Calculated properties

* BaTeS3 (Pnma), (001) surface: r2SCAN+rVV10 surface energy γ 0.4 J/m2
* Ga4SrSe7 (Pmn21), (101) surface: r2SCAN+rVV10 surface energy γ 0.5 J/m2